First-principles data

magnesium monoxide (MgO), C-for-O substitution, charge +4, atom: Mg with 5 O at 1.94 to 2.17 Å and 1 C at 2.14 Å, 2.1 Å from the defect | r2SCAN ΔSCF (remark: such values missed their lab check, which had only other elements; the frozen core may make Mg's shifts 10 to 20% too large) | Mg 2p binding energy shift with respect to the pristine bulk 1.84 eV | initial-state contribution to the Mg 2p core-level shift relative to the perfect crystal 1.95 eV | core-hole screening component of the magnesium 2p XPS chemical shift vs. the defect-free crystal -0.11 eV